First-principles data

r2SCAN gives K$_{4}$Pb$_{2}$BiSb$_{3}$ (Cm) a mean distance from Sb to its 2 nearest neighbours of 2.935 Å and a mean distance from Bi to its 2 nearest neighbours of 3.007 Å.